## PdIrTi2 (P4/mmm)
DFT (r2SCAN) results
mean Ti Bader volume: 9.8 Å³
mean Ir Bader volume: 22.1 Å³
mean Pd Bader volume: 18.7 Å³

## CrRaF6 (C2/m)
r2SCAN+U results
mean Ra Bader volume: 26.4 Å³
mean Cr Bader volume: 6.3 Å³
mean F Bader volume: 14.2 Å³

## RhFeSb4 (P-1)
DFT (r2SCAN) results
mean Fe Bader volume: 13.5 Å³
mean Rh Bader volume: 18.6 Å³
mean Sb Bader volume: 24.5 Å³

## Ca2LaAu6 (P6/mmm)
DFT (r2SCAN) results
mean Ca Bader volume: 14.0 Å³
mean La Bader volume: 21.1 Å³
mean Au Bader volume: 26.8 Å³

## LaCu2As2O4Te2 (C2/m)
DFT (r2SCAN) results
mean La Bader volume: 18.1 Å³
mean Cu Bader volume: 14.9 Å³
mean As Bader volume: 18.7 Å³
mean O Bader volume: 15.0 Å³
mean Te Bader volume: 34.2 Å³

## Sn4Mg4Sr3 (Immm)
DFT (r2SCAN) results
mean Sr Bader volume: 21.4 Å³
mean Mg Bader volume: 8.8 Å³
mean Sn Bader volume: 53.2 Å³

## Li5H4F (R-3m)
DFT (r2SCAN) results
mean Li Bader volume: 3.3 Å³
mean H Bader volume: 12.6 Å³
mean F Bader volume: 13.8 Å³

## HgIn2Ga2Cl6 (P-1)
r2SCAN+rVV10 results
mean Hg Bader volume: 35.8 Å³
mean In Bader volume: 28.4 Å³
mean Ga Bader volume: 15.3 Å³
mean Cl Bader volume: 30.9 Å³